DFT results

Y3Sb2Bi (P-3m1) by r2SCAN -> volume 30.5 Å³/atom
Kr (P63/mmc), at 1.5 GPa by LDA -> directionally averaged hole effective mass (harmonic mean) 1.215 m₀